First-principles data

Within r²SCAN, the (100) surface of MnRh2Sb [I4/mmm] (4.1 Å film) is found to have an electron work function of 4.28 eV.
A (11-20)-oriented surface of LaYGa2Al2 [P-3m1] (8.6 Å thick film) was studied in rMS-RPBEl, where its electron work function equals 3.79 eV.